compound  symmetry  theory  colour CIELAB (L*)  colour CIELAB (a*)  colour CIELAB (b*)  colour CIELAB (C*)
Y2Pd5Ag  Pbam, no. 55  r2SCAN meta-GGA  78  0.00  -3  3
Pt2AuZn  P4/mmm, no. 123  r2SCAN meta-GGA  81  -4  3  5
LaRh6Ge4  P-6m2, no. 187  r2SCAN meta-GGA  77  2  1  3
LiNi4Al3  P4/mmm  r2SCAN meta-GGA  75  7  4  8
Sr2MgAu2  P4/mbm  r2SCAN meta-GGA  86  -4  4  6
Y2Pt8Sb  Amm2, no. 38  r2SCAN meta-GGA  80  1  5  5
AgSn2Bi  R-3m, no. 166  r2SCAN+rVV10  93  0.00  5  5
Sr2Mg3Zn6  Cmmm  r2SCAN meta-GGA  87  1  3  4
Pd4Zn3In2  C2/m, no. 12  r2SCAN meta-GGA  80  7  13  15
La5Te5S  C2/m, no. 12  r2SCAN+rVV10  54  -2  -5  5
YCoRh2C  P4/mmm, no. 123  r2SCAN meta-GGA  76  -1  1  2
LaPt2Au4  I4/mmm, no. 139  r2SCAN meta-GGA  76  5  4  6
Y3AuGa12  P4/mmm  r2SCAN meta-GGA  88  -2  0.00  2
Sc2GaAl3  Fmmm, no. 69  r2SCAN meta-GGA  76  4  -2  4
MgHf  Pmmn, no. 59  r2SCAN meta-GGA  82  -2  2  2
La4RuPd2  C2/m, no. 12  r2SCAN meta-GGA  77  2  3  4
TmAu3  Pmmn, no. 59  r2SCAN meta-GGA  82  0.00  12  12
Ti3PtN  Pm-3m  r2SCAN meta-GGA  78  -1  9  9
Sc2GaS4  Fd-3m, no. 227  r2SCAN meta-GGA  47  0.00  -14  14
CaMgIn6  P-6m2, no. 187  r2SCAN meta-GGA  94  0.00  0.00  0.00
LaCoBN  P4/nmm, no. 129  r2SCAN meta-GGA  73  -3  6  7
Hf6AuSn2  P-62m, no. 189  r2SCAN meta-GGA  78  -1  6  6
Ta2AlB6  P6/mmm, no. 191  r2SCAN meta-GGA  80  -1  4  5
HfZr5C5  C2/m  r2SCAN meta-GGA  73  3  6  7